Q: What does PBEsol give for NiAuSi$_4$ (P4/mmm, tetragonal)?
A: The formation energy is -0.11 eV per atom.

Q: What does PBE give for Hf$_2$ZrTi$_2$N$_5$ (Cm, monoclinic) (+2.4% equibiaxial strain in (010))?
A: The density of states within about 0.2 eV of the Fermi level is 0.413 states/eV per atom and the mean in-plane stress, positive in tension is 11.91 GPa.

Q: What does PET-MAD-S 1.6 (machine-learned potential) give for ordered Sn$_{0.3}$Ge$_{0.4}$Si$_{0.3}$ (Cm, monoclinic) (+1% equibiaxial strain in (11-20))?
A: The energy relative to the unstrained cell is 2.026 meV/atom and the mean in-plane stress, positive in tension is 1.227 GPa.

Q: What does PBEsol give for 4H-ZnS (P63mc) (+1.5% biaxial strain in the (0001) plane, other dimensions held)?
A: The hole mass (harmonic mean over directions) is 0.386 m_e, the energy relative to the unstrained cell is 4.496 meV/atom and the mean in-plane stress, positive in tension is 2.651 GPa.
When unstrained ZnS (phase not stated) is measured, the hole mass is 0.58 m_e.